DFT results

When CaPdO3 [Cmcm] is calculated with DFT-r2SCAN, the fraction of the positive contribution to thermal expansion canceled by modes with negative Grüneisen parameters at room temperature (r2SCAN) is 0.00 % and the r2SCAN full-QHA average linear CTE at room temperature is 8.5 ppm/°C.